We ran optPBE-vdW on GaHg2CuTeS3 (Cm) and found that its excess enthalpy over a mechanical mixture of I-42m CuHg2GaTe4 and I-42m CuHg2GaS4 is 19.73 meV atom⁻¹.
We ran LDA on TaCs2OBr3Cl2 (Fmm2) and found that its mean atomic volume is 28.4 Å3/atom.
When Mn5Co (P-62m) is calculated with PBEsol, the bulk modulus K is 312 GPa.
We ran HSE06 on ZnAl2Mo3V6 (Immm) and found that its lowest optical phonon frequency at Γ (imaginary shown as negative) is 105.6 cm^-1.
We ran HSE06 on SnPtPd2 (P4/mmm) (-3% isotropic strain within the (001) plane) and found that its lowest optical phonon frequency at Γ (imaginary shown as negative) is 83.96 cm^-1.
When Bi4Se2S (R-3m) (at 1.5 GPa) is calculated with vdW-DF3-opt2, the DOS within ~0.2 eV of EF is 0.113 states/eV per atom.
We ran rVV10 on ScHBr2 (P63/mmc) and found that its volumetric mass density is 4.353 g/cm^3, its average nearest-neighbor distance is 2.446 Å, its unit-cell edge length a is 3.621 Å, its lattice constant c is 13.83 Å and its mean Sc-site bond distance (CN = 3) is 2.090 Å.
When L10 PdNi is calculated with r2SCAN, the DOS within ~0.2 eV of EF is 1.266 states/eV per atom, the average Fermi velocity is 3.187 10⁵ m/s, the spin polarization around the Fermi energy is -78.58 % and the largest local spin magnetic moment μ_spin is 0.946 μ_B.
When ordered Cd0.2Hg0.6Zn0.2S (R3m) (at 1.5 GPa) is calculated with GW (G₀W₀@r²SCAN), the theoretical E_gap is 0.77 eV.
When LiNa2P (P63/mmc) is calculated with PBEsol, the volumetric mass density is 1.753 g/cm^3, the average nearest-neighbor distance is 2.776 Å, the unit-cell edge length a is 4.533 Å, the lattice constant c is 8.933 Å and the mean P-site bond distance (CN = 11) is 2.896 Å.
We ran r²SCANh on TiSrF5 (C2/c) (at 6 GPa) and found that its total magnetic moment per atom is 0.14 μ_B/atom.
We ran r²SCAN+rVV10 on Ga2CoSe4 (I-42m) (-1.5% isotropic strain within the (001) plane) and found that its mean atomic volume is 22.9 Å3/atom.
When ordered K0.5Na0.5BaBr3 (R3) is calculated with PBEsol, the enthalpy of formation is -2.08 eV/atom.
When CdHgZnS3 (Pmm2) is calculated with Stillinger-Weber (force field), the mean atomic volume is 23.1 Å3/atom.
We ran DD-PBE0 on MgZnK2F6 (Fm-3m) and found that its theoretical Eg (direct) is 11.76 eV.
When ordered AlSi0.25Ge0.75P (Cm) (-2% isotropic strain within the (001) plane) is calculated with DD-r²SCANH, the theoretical E_gap is 1.25 eV.